Ba2SnPbO6 in P4/mmm / GGA-PBE (remark: without LO-TO splitting) / highest phonon wavenumber at q = 0 (without LO–TO splitting): 600 cm⁻¹
LiPb in Amm2, no. 38 / GGA-PBE / electronic density of states near the Fermi level (within about 0.4 eV): 0.376 states/eV per atom